Simulation summary

| formula | space group | case | method | defect formation enthalpy at mid-gap EF under the growth conditions most favourable to the defect [eV] |
|---|---|---|---|---|
| Mo1 O6 Sr3 | R-3 | Na-for-Sr substitution | the study of a defect (r2SCAN, against HSE06's band edges, with one trapped carrier's self-interaction removed) | 0.75 |
| β-magnesium molybdate | C2/m | H at an interstitial site | the study of a defect (r2SCAN, against HSE06's band edges) | 0.44 |